Task: estimate the r2SCAN + SOC result for AgInTiS3 (space group Cmcm).
Answer: SOC-induced valence-band spin splitting 0.00 meV, VB spin-splitting coefficient α 0.00 eV Å, magnitude of the conduction-band spin splitting 0.00 meV and coefficient α of the linear-in-k spin splitting in the conduction band 0.00 eV Å

Task: estimate the r2SCAN + SOC result for BaSiAs2 (space group C2/c).
Answer: SOC-induced valence-band spin splitting 0.00 meV, VB spin-splitting coefficient α 0.00 eV Å, magnitude of the conduction-band spin splitting 0.00 meV and coefficient α of the linear-in-k spin splitting in the conduction band 0.00 eV Å